Calculated properties

Q: What does r2SCAN+rVV10 give for KNpRb2S4 in P2/m?
A: The DOS effective mass md* of the conduction band is 6.6 m0, the effective density of states in the conduction band at 300 K is 4.3e+20 per cm³, the ΔE to next CB (same spin) is 0.02 eV, the hole mass is 3.6 m0, the mdh* is 5.2 m0 and the Nv at 300 K is 3e+20 per cm³.

Task: estimate the r2SCAN shifted to the HSE06 gap result for AmO6PaRa2 in Fm-3m.
Answer: long-wavelength refractive index 1.97, high-frequency dielectric constant ε∞ 3.86, n(589 nm) 2.00, Abbe number 34, direct absorption onset at α = 1 μm⁻¹ 3.29 eV and theoretical absorption onset energy minus bandgap 0.18 eV

Q: What does r2SCAN shifted to the HSE06 gap give for BaCrCuSe3 in P21/m?
A: The long-wavelength refractive index is 2.89, the high-frequency dielectric constant ε∞ is 8.37, the n(589 nm) is 3.37, the Δn(λ → ∞) is 0.254, the birefringence at 589 nm is 0.426 and the direct absorption onset at α = 1 μm⁻¹ is 1.19 eV.

Task: estimate the r2SCAN+U shifted to the HSE06 gap result for RbU(BO3)2 in R-3.
Answer: direct absorption onset at α = 1 μm⁻¹ 4.84 eV, theoretical absorption onset energy minus bandgap 0.81 eV, direct absorption onset at α = 10 μm⁻¹ 4.98 eV, α_dir(589 nm) 0.00 per μm and ideal solar conversion efficiency of a 0.5 micron thick PV cell without phonon-assisted absorption 0.0 %

Task: estimate the r2SCAN+U result for Mn2O7Rh2 in Fd-3m (remark: metallic, and in good metals electrons carry most of the heat).
Answer: ratio of bulk modulus to shear modulus 2.19, speed of longitudinal sound waves 6.62 km/s, shear-wave speed cs 3.52 km/s, mean acoustic wave velocity 3.94 km/s, T_Debye 534 K and minimum lattice thermal conductivity 1.6 W m⁻¹ K⁻¹

Q: What does r²SCAN give for BaF8GdNa2 in I-4m2?
A: The magnetization M is 0.50 μB/atom.

Task: estimate the r²SCAN result for C3HfTi2 in P-3m1.
Answer: incompressibility 253 GPa

Q: What does r²SCAN give for CuLiO in I4/mmm?
A: The DOS effective mass md* of the conduction band is 0.98 m0, the effective density of states in the conduction band at 300 K is 2.4e+19 per cm³, the gap to the next-higher conduction band is 1.20 eV, the hole mass is 3.3 m0, the mdh* is 3.0 m0 and the Nv at 300 K is 1.3e+20 per cm³.

Q: What does r²SCAN give for BaCaGa2 in Pnma?
A: The interband ε2 at 0.5 eV is 32, the interband ε2 at 0.75 eV is 22, the interband ε2 at 1 eV is 16, the interband ε2 at 1.25 eV is 17, the interband ε2 at 1.5 eV is 19 and the interband ε2 at 2 eV is 20.

Task: estimate the r2SCAN+rVV10 result for CsCuLa2SSe3 in Cmcm.
Answer: E(VB) − E(VB−1) 0.00 eV

Task: estimate the r2SCAN+rVV10 result for Cl8Hg3Rb2 in C2/m.
Answer: effective hole mass parallel to b 1.7 m0, effective mass of holes in the c direction 4.3 m0 and effective hole mass mh along the reciprocal axis a* 47 m0

Q: What does r²SCAN give for Au5Fe2Pd5 in C2/m?
A: The D(EF) is 0.52 per eV per atom.